Simulation summary

| Formula | Symmetry | Case | Theory | Mean atomic volume [Å3/atom] |
|---|---|---|---|---|
| PbSi4C | Imm2 | -3.6% uniaxial strain along [010] | r2SCAN+SOC | 19 |
| CaMg6Sc | P-6m2 | - | PET-OMat-S (machine-learned potential) | 25 |
| WNb3C3 | R3m | - | MS0 | 12 |
| RhPd | P3m1 | - | rev-vdW-DF2 | 15 |